DFT results

With PET-OMAD-S (machine-learned potential), we obtain for KCdP [P63/mmc] an elastic modulus C44 of 13.63 GPa, a Poisson's ratio (Hill) of 0.232, an isotropic aggregate V_P of 3.933 km/s, a shear sound speed (polycrystalline) of 2.324 km/s and a Θ_D (elastic) of 254.4 K.